With rev-vdW-DF2, we obtain for the reaction Al(iPr-amd)(CH3)* → Al(CH3)* + iPr-amd* on Al/Cu-terminated θ-CuAl2(101) (iPr-amd: N,N'-diisopropylacetamidinate) (remark: the surface itself rearranges) an Al-N bond length in the transition state (breaking bond) of 2.82 Å, an imaginary frequency of the transition state (magnitude, rigid slab) of 104 1/cm, a Q_ads^TS (Bader, net) of -0.34 e and a ΔZPE‡ (forward) of 0.00 eV.